{"formula": "HfSi (hafnium silicide)", "sg": "P6₃/mmc", "case": "(101̄0) slab, 6.5 Å thick layer", "xc": "DFT-PBEsol", "density of states within about 0.2 eV of the Fermi energy [states/eV per atom]": 0.330}